First-principles data

DFT-r2SCAN predicts that LaScAl2O6 in Imm2 (+0.5% uniaxial strain along [001]) has an E_strained − E_unstrained of 0.236 meV/atom and a uniaxial stress (tension positive) of 1.729 GPa. PET-MAD-S 1.6 (machine-learned potential) predicts that NiSnSe in P213 (-1% biaxial strain in the (111) plane) has an E_strained − E_unstrained of 2.136 meV/atom and a ⟨σ_∥⟩ (tension positive) of -1.855 GPa. MACE-MPA-0 (machine-learned potential) gives Sn3GeSi2N8 in Pm (+1% biaxial strain in the (100) plane) an E_strained − E_unstrained of 1.807 meV/atom and a ⟨σ_∥⟩ (tension positive) of 2.107 GPa. CHGNet 0.3.0 (machine-learned potential) gives La2ScLuO6 in Pm (+0.5% uniaxial strain along [001]) an E_strained − E_unstrained of 0.111 meV/atom and a uniaxial stress (tension positive) of 0.495 GPa. rev-vdW-DF2 predicts that Bi4SnTe7 in P-3m1 (+3.6% biaxial strain in the (0001) plane) has an E_strained − E_unstrained of 15.80 meV/atom and a ⟨σ_∥⟩ (tension positive) of 1.976 GPa. PET-OMat-S+D3(BJ) (machine-learned potential) predicts that a 2D sheet of ZnPbSe2 (+1.5% biaxial strain in its plane) has an E_strained − E_unstrained of 3.407 meV/atom and an average in-plane stress (tensile positive) of 1.052 N/m. GFN1-xTB (tight binding) gives Ga7InP5As3 in Cm (+2% uniaxial strain along [010]) an E_strained − E_unstrained of 2.525 meV/atom and a uniaxial stress (tension positive) of 1.737 GPa. PET-OMAD-S (machine-learned potential) gives YF3 in Pnma (+3% biaxial strain in the (001) plane) an E_strained − E_unstrained of 12.12 meV/atom and a ⟨σ_∥⟩ (tension positive) of 5.452 GPa. MACE-MPA-0 (machine-learned potential) gives VTi4CN4 in R3m (-0.5% uniaxial strain along [0001]) an E_strained − E_unstrained of 0.258 meV/atom and a uniaxial stress (tension positive) of -1.758 GPa. DFT-PBE gives GeSi2O6 in C222 (-0.8% uniaxial strain along [100]) an E_strained − E_unstrained of 0.405 meV/atom and a uniaxial stress (tension positive) of -0.949 GPa. DFT-PBE gives LiAg2 in P-62m (-1.2% uniaxial strain along [1-100]) an E_strained − E_unstrained of 0.592 meV/atom and a uniaxial stress (tension positive) of -0.755 GPa. r²SCAN+rVV10 gives Ga2SiTe in P3m1 (-1% biaxial strain in the (0001) plane) an E_strained − E_unstrained of 2.497 meV/atom and a ⟨σ_∥⟩ (tension positive) of -1.570 GPa. PBE+D4 predicts that ZnMgF4 in Cmmm (-2.25% biaxial strain in the (001) plane, other dimensions held) has an E_strained − E_unstrained of 7.803 meV/atom and a ⟨σ_∥⟩ (tension positive) of -5.329 GPa. MACE-MPA-0 (machine-learned potential) predicts that Sn2GeSeTe2 in P3m1 (+4.5% shear strain between [1-100] and [0001]) has an E_strained − E_unstrained of 2.798 meV/atom and a shear component of the stress tensor of 0.692 GPa. DFT-PBE predicts that Zn3Si2GeN6 in P31m (+1.6% uniaxial strain along [11-20]) has an E_strained − E_unstrained of 1.866 meV/atom and a uniaxial stress (tension positive) of 3.512 GPa. PET-OMAD-S (machine-learned potential) predicts that luzonite Ga3AlAs4 in P-43m (+1.2% biaxial strain in the (001) plane) has an E_strained − E_unstrained of 1.990 meV/atom and a ⟨σ_∥⟩ (tension positive) of 1.148 GPa. MACE-MPA-0 (machine-learned potential) gives Ti3SrBa2O9 in Amm2 (-1.5% uniaxial strain along [100]) an E_strained − E_unstrained of 1.760 meV/atom and a uniaxial stress (tension positive) of -2.824 GPa. PET-MAD-S 1.6 (machine-learned potential) predicts that Ge3SSeTe in Cm (+2.25% shear strain between [010] and [001]) has an E_strained − E_unstrained of 1.664 meV/atom and a shear component of the stress tensor of 0.921 GPa. DFT-PBE predicts that Sn2Cu3Ag3 in Amm2 (+1% biaxial strain in the (010) plane) (remark: doubtful) has an E_strained − E_unstrained of 0.691 meV/atom. DFT-PBEsol gives HgZnTe2 in R3m (+3% biaxial strain in the (0001) plane, other dimensions held) an E_strained − E_unstrained of 16.45 meV/atom and a ⟨σ_∥⟩ (tension positive) of 2.698 GPa. PET-OMAD-S+D3(BJ) (machine-learned potential) predicts that SbSBr in Pnma (-1% biaxial strain in the (010) plane) has an E_strained − E_unstrained of 0.800 meV/atom and a ⟨σ_∥⟩ (tension positive) of -0.545 GPa. EDIP (force field) gives 39R-SiC (+1.5% biaxial strain in the (11-20) plane) an E_strained − E_unstrained of 7.027 meV/atom and a ⟨σ_∥⟩ (tension positive) of 7.154 GPa. PBE+D3(BJ) gives NiPtO4 in C2/m (-3% biaxial strain in the (100) plane, other dimensions held) an E_strained − E_unstrained of 27.24 meV/atom and a ⟨σ_∥⟩ (tension positive) of -13.25 GPa. PET-MAD-S 1.6 (machine-learned potential) gives Ga5CuSe8 in P-42m (-3.6% uniaxial strain along [110], other dimensions held) an E_strained − E_unstrained of 9.955 meV/atom and a uniaxial stress (tension positive) of -3.824 GPa. PBE0 gives Al3AsSb2 in P3m1 (-3% biaxial strain in the (11-20) plane) (remark: doubtful: it includes the strain energy of another functional's geometry) an E_strained − E_unstrained of 9.837 meV/atom. PET-OMat-S (machine-learned potential) gives zinc-blende BeO (+1.6% biaxial strain in the (111) plane) an E_strained − E_unstrained of 5.806 meV/atom and a ⟨σ_∥⟩ (tension positive) of 7.875 GPa. PET-OMat-S (machine-learned potential) predicts that CoIrNi in P3m1 (+4.5% shear strain between [0001] and [11-20]) has an E_strained − E_unstrained of 7.704 meV/atom and a shear component of the stress tensor of 4.402 GPa. SevenNet-0 (machine-learned potential) gives In6Se7 in P2_1/m (+2% uniaxial strain along [100]) an E_strained − E_unstrained of 1.267 meV/atom and a uniaxial stress (tension positive) of 0.755 GPa. rigid-ion Morse (force field) gives ilmenite-type SnZnO3 in R-3 (+1% biaxial strain in the (10-10) plane, other dimensions held) an E_strained − E_unstrained of 2.275 meV/atom and a ⟨σ_∥⟩ (tension positive) of 3.148 GPa. DFT-PBEsol gives Al4PAs2Sb in Pmm2 (+1.6% uniaxial strain along [100]) an E_strained − E_unstrained of 1.816 meV/atom and a uniaxial stress (tension positive) of 1.552 GPa. SevenNet-l3i5 (machine-learned potential) gives SnGeO4 in P-42_1m (+3% shear strain between [001] and [110]) an E_strained − E_unstrained of 3.145 meV/atom and a shear component of the stress tensor of 3.010 GPa. PET-MAD-S 1.6 (machine-learned potential) predicts that ZnO (-3% biaxial strain in the (0001) plane) has an E_strained − E_unstrained of 14.85 meV/atom and a ⟨σ_∥⟩ (tension positive) of -6.813 GPa.